Calculated properties

With r2SCAN+U, we obtain for LaVF5 (C2/c) an absolute difference between majority- and minority-spin VBM energies of 5.33 eV and an absolute difference between majority- and minority-spin CBM energies of 0.00 eV.
Calculations on Ca2PdScO6 (P21/c) with r2SCAN yield a nearest-neighbour Pd–O distance of 1.97 Å, a nearest-neighbour Sc–O distance of 2.06 Å and a nearest-neighbour Ca–O distance of 2.33 Å.